Ir₂HfCa (#123) was studied in r2SCAN, where its resistivity times mean free path along worst axis equals 17.9 ×10⁻¹⁶ Ω m².
Within r2SCAN, Zn₂RhSc₃ (#65) is found to have a resistivity times mean free path along worst axis of 19.3 ×10⁻¹⁶ Ω m².